First-principles data

We ran DFT-r2SCAN on YPt<sub>2</sub>Si<sub>2</sub> in I4/mmm and found that its imaginary dielectric function ε<sub>2</sub> (interband only) at 0.5 eV is 41, its imaginary dielectric function ε<sub>2</sub> (interband only) at 0.75 eV is 41, its imaginary dielectric function ε<sub>2</sub> (interband only) at 1 eV is 30, its imaginary dielectric function ε<sub>2</sub> (interband only) at 1.25 eV is 22, its imaginary dielectric function ε<sub>2</sub> (interband only) at 1.5 eV is 19 and its imaginary dielectric function ε<sub>2</sub> (interband only) at 2 eV is 11.

When Pd<sub>4</sub>Cu<sub>5</sub> in I4/mmm is calculated with DFT-r2SCAN, the imaginary dielectric function ε<sub>2</sub> (interband only) at 0.5 eV is 45, the imaginary dielectric function ε<sub>2</sub> (interband only) at 0.75 eV is 31, the imaginary dielectric function ε<sub>2</sub> (interband only) at 1 eV is 29, the imaginary dielectric function ε<sub>2</sub> (interband only) at 1.25 eV is 25, the imaginary dielectric function ε<sub>2</sub> (interband only) at 1.5 eV is 23 and the imaginary dielectric function ε<sub>2</sub> (interband only) at 2 eV is 15.

When Ti<sub>4</sub>C in R-3m is calculated with DFT-r2SCAN, the imaginary dielectric function ε<sub>2</sub> (interband only) at 0.5 eV is 69, the imaginary dielectric function ε<sub>2</sub> (interband only) at 0.75 eV is 43, the imaginary dielectric function ε<sub>2</sub> (interband only) at 1 eV is 34, the imaginary dielectric function ε<sub>2</sub> (interband only) at 1.25 eV is 25, the imaginary dielectric function ε<sub>2</sub> (interband only) at 1.5 eV is 20 and the imaginary dielectric function ε<sub>2</sub> (interband only) at 2 eV is 15.

When CaScAgSn in F-43m is calculated with DFT-r2SCAN, the imaginary dielectric function ε<sub>2</sub> (interband only) at 3 eV is 15 and the imaginary dielectric function ε<sub>2</sub> (interband only) at 5 eV is 6.6.

When BaAuAl<sub>2</sub>Si in I4mm is calculated with DFT-r2SCAN, the imaginary dielectric function ε<sub>2</sub> (interband only) at 3 eV is 17 and the imaginary dielectric function ε<sub>2</sub> (interband only) at 5 eV is 6.6.

When Hf2AuGa2 in P4/mbm is calculated with DFT-r2SCAN, the imaginary dielectric function ε<sub>2</sub> (interband only) at 3 eV is 17 and the imaginary dielectric function ε<sub>2</sub> (interband only) at 5 eV is 10.

We ran DFT-r2SCAN on BaSrAg<sub>2</sub>O<sub>4</sub> in I4/mmm and found that its imaginary dielectric function ε<sub>2</sub> (interband only) at 3 eV is 1.5 and its imaginary dielectric function ε<sub>2</sub> (interband only) at 5 eV is 2.1.

We ran DFT-r2SCAN on LaMg9Ag3 in C2/m and found that its imaginary dielectric function ε<sub>2</sub> (interband only) at 0.5 eV is 130, its imaginary dielectric function ε<sub>2</sub> (interband only) at 0.75 eV is 68, its imaginary dielectric function ε<sub>2</sub> (interband only) at 1 eV is 44, its imaginary dielectric function ε<sub>2</sub> (interband only) at 1.25 eV is 30, its imaginary dielectric function ε<sub>2</sub> (interband only) at 1.5 eV is 25 and its imaginary dielectric function ε<sub>2</sub> (interband only) at 2 eV is 17.

We ran DFT-r2SCAN on La<sub>3</sub>Ru in Cmcm and found that its imaginary dielectric function ε<sub>2</sub> (interband only) at 3 eV is 15 and its imaginary dielectric function ε<sub>2</sub> (interband only) at 5 eV is 4.8.

We ran DFT-r2SCAN on ThMgGe<sub>2</sub> in I4/mmm and found that its imaginary dielectric function ε<sub>2</sub> (interband only) at 0.5 eV is 79, its imaginary dielectric function ε<sub>2</sub> (interband only) at 0.75 eV is 26, its imaginary dielectric function ε<sub>2</sub> (interband only) at 1 eV is 28, its imaginary dielectric function ε<sub>2</sub> (interband only) at 1.25 eV is 19, its imaginary dielectric function ε<sub>2</sub> (interband only) at 1.5 eV is 22 and its imaginary dielectric function ε<sub>2</sub> (interband only) at 2 eV is 22.

When CdTlSb in Pnma is calculated with r²SCAN+rVV10, the imaginary dielectric function ε<sub>2</sub> (interband only) at 0.5 eV is 0.79, the imaginary dielectric function ε<sub>2</sub> (interband only) at 0.75 eV is 7.5, the imaginary dielectric function ε<sub>2</sub> (interband only) at 1 eV is 20, the imaginary dielectric function ε<sub>2</sub> (interband only) at 1.25 eV is 37, the imaginary dielectric function ε<sub>2</sub> (interband only) at 1.5 eV is 33 and the imaginary dielectric function ε<sub>2</sub> (interband only) at 2 eV is 32.

We ran DFT-r2SCAN on SrRh<sub>2</sub>Zn<sub>9</sub> in I4<sub>1</sub>/amd and found that its imaginary dielectric function ε<sub>2</sub> (interband only) at 0.5 eV is 130, its imaginary dielectric function ε<sub>2</sub> (interband only) at 0.75 eV is 76, its imaginary dielectric function ε<sub>2</sub> (interband only) at 1 eV is 44, its imaginary dielectric function ε<sub>2</sub> (interband only) at 1.25 eV is 29, its imaginary dielectric function ε<sub>2</sub> (interband only) at 1.5 eV is 23 and its imaginary dielectric function ε<sub>2</sub> (interband only) at 2 eV is 16.

We ran r²SCAN+rVV10 on Bi<sub>2</sub>AsSe in R-3m and found that its imaginary dielectric function ε<sub>2</sub> (interband only) at 0.5 eV is 110, its imaginary dielectric function ε<sub>2</sub> (interband only) at 0.75 eV is 32, its imaginary dielectric function ε<sub>2</sub> (interband only) at 1 eV is 21, its imaginary dielectric function ε<sub>2</sub> (interband only) at 1.25 eV is 41, its imaginary dielectric function ε<sub>2</sub> (interband only) at 1.5 eV is 71 and its imaginary dielectric function ε<sub>2</sub> (interband only) at 2 eV is 34.

When CoPd<sub>4</sub>Cu in P4/mmm is calculated with DFT-r2SCAN, the imaginary dielectric function ε<sub>2</sub> (interband only) at 0.5 eV is 63, the imaginary dielectric function ε<sub>2</sub> (interband only) at 0.75 eV is 50, the imaginary dielectric function ε<sub>2</sub> (interband only) at 1 eV is 40, the imaginary dielectric function ε<sub>2</sub> (interband only) at 1.25 eV is 42, the imaginary dielectric function ε<sub>2</sub> (interband only) at 1.5 eV is 32 and the imaginary dielectric function ε<sub>2</sub> (interband only) at 2 eV is 18.

When Cu4AuSi in Imma is calculated with DFT-r2SCAN, the imaginary dielectric function ε<sub>2</sub> (interband only) at 0.5 eV is 98, the imaginary dielectric function ε<sub>2</sub> (interband only) at 0.75 eV is 57, the imaginary dielectric function ε<sub>2</sub> (interband only) at 1 eV is 46, the imaginary dielectric function ε<sub>2</sub> (interband only) at 1.25 eV is 27, the imaginary dielectric function ε<sub>2</sub> (interband only) at 1.5 eV is 19 and the imaginary dielectric function ε<sub>2</sub> (interband only) at 2 eV is 11.

When CuTi<sub>2</sub>S<sub>4</sub> in R-3m is calculated with DFT-r2SCAN, the imaginary dielectric function ε<sub>2</sub> (interband only) at 0.5 eV is 21, the imaginary dielectric function ε<sub>2</sub> (interband only) at 0.75 eV is 12, the imaginary dielectric function ε<sub>2</sub> (interband only) at 1 eV is 10, the imaginary dielectric function ε<sub>2</sub> (interband only) at 1.25 eV is 10, the imaginary dielectric function ε<sub>2</sub> (interband only) at 1.5 eV is 11 and the imaginary dielectric function ε<sub>2</sub> (interband only) at 2 eV is 12.

When CaMg<sub>4</sub>Ga<sub>2</sub> in Cmmm is calculated with DFT-r2SCAN, the imaginary dielectric function ε<sub>2</sub> (interband only) at 0.5 eV is 36, the imaginary dielectric function ε<sub>2</sub> (interband only) at 0.75 eV is 43, the imaginary dielectric function ε<sub>2</sub> (interband only) at 1 eV is 34, the imaginary dielectric function ε<sub>2</sub> (interband only) at 1.25 eV is 22, the imaginary dielectric function ε<sub>2</sub> (interband only) at 1.5 eV is 25 and the imaginary dielectric function ε<sub>2</sub> (interband only) at 2 eV is 20.

When Zr4C2As in Cmcm is calculated with DFT-r2SCAN, the imaginary dielectric function ε<sub>2</sub> (interband only) at 0.5 eV is 34, the imaginary dielectric function ε<sub>2</sub> (interband only) at 0.75 eV is 36, the imaginary dielectric function ε<sub>2</sub> (interband only) at 1 eV is 36, the imaginary dielectric function ε<sub>2</sub> (interband only) at 1.25 eV is 28, the imaginary dielectric function ε<sub>2</sub> (interband only) at 1.5 eV is 21 and the imaginary dielectric function ε<sub>2</sub> (interband only) at 2 eV is 13.

We ran DFT-r2SCAN on ScZnGa<sub>5</sub> in P4/mmm and found that its imaginary dielectric function ε<sub>2</sub> (interband only) at 3 eV is 16 and its imaginary dielectric function ε<sub>2</sub> (interband only) at 5 eV is 7.4.

We ran DFT-r2SCAN on Ag<sub>4</sub>Ga<sub>3</sub> in R-3 and found that its imaginary dielectric function ε<sub>2</sub> (interband only) at 3 eV is 9.2 and its imaginary dielectric function ε<sub>2</sub> (interband only) at 5 eV is 3.3.

When La<sub>6</sub>In<sub>2</sub>ON in Fm-3m is calculated with r²SCAN+rVV10, the imaginary dielectric function ε<sub>2</sub> (interband only) at 0.5 eV is 12, the imaginary dielectric function ε<sub>2</sub> (interband only) at 0.75 eV is 23, the imaginary dielectric function ε<sub>2</sub> (interband only) at 1 eV is 25, the imaginary dielectric function ε<sub>2</sub> (interband only) at 1.25 eV is 25, the imaginary dielectric function ε<sub>2</sub> (interband only) at 1.5 eV is 36 and the imaginary dielectric function ε<sub>2</sub> (interband only) at 2 eV is 17.

We ran r²SCAN+rVV10 on TaNiS3 in P21/m and found that its imaginary dielectric function ε<sub>2</sub> (interband only) at 0.5 eV is 30, its imaginary dielectric function ε<sub>2</sub> (interband only) at 0.75 eV is 19, its imaginary dielectric function ε<sub>2</sub> (interband only) at 1 eV is 12, its imaginary dielectric function ε<sub>2</sub> (interband only) at 1.25 eV is 9.8, its imaginary dielectric function ε<sub>2</sub> (interband only) at 1.5 eV is 9.4 and its imaginary dielectric function ε<sub>2</sub> (interband only) at 2 eV is 8.1.

We ran DFT-r2SCAN on CaCu2ZnSi in Imm2 and found that its imaginary dielectric function ε<sub>2</sub> (interband only) at 0.5 eV is 24, its imaginary dielectric function ε<sub>2</sub> (interband only) at 0.75 eV is 13, its imaginary dielectric function ε<sub>2</sub> (interband only) at 1 eV is 17, its imaginary dielectric function ε<sub>2</sub> (interband only) at 1.25 eV is 18, its imaginary dielectric function ε<sub>2</sub> (interband only) at 1.5 eV is 26 and its imaginary dielectric function ε<sub>2</sub> (interband only) at 2 eV is 17.

We ran DFT-r2SCAN on Ti<sub>6</sub>CN<sub>5</sub> in C2/m and found that its imaginary dielectric function ε<sub>2</sub> (interband only) at 3 eV is 5.1 and its imaginary dielectric function ε<sub>2</sub> (interband only) at 5 eV is 9.6.